Computed values

compound & case & method & remark & free-surface segregation energy from an interstitial site in bulk RuAl (negative if bound) (solute on the RuAl fracture surface) [eV] \\
\hline
interstitial N at the metastable form of the coincidence interface of RuAl(110) with O-terminated α-quartz SiO2(0001) & one solute per 1.26 nm² of interface, lattice-matched at 10:6 surface cells with a 0° twist, mismatch strain of 1.1% and -1% taken up by SiO2 & r²SCAN & not checked against measurements; an idealized interface, with no sites tried inside the SiO2; the partner has distorted; the clean interface may be only metastable; may not be fully relaxed; the host has moments that may be an artifact; the interface was relaxed in a higher electronic state; the conductor would break within itself first; the fracture surfaces are metastable; the bare oxygen-rich face may have a lower form & -1.73 \\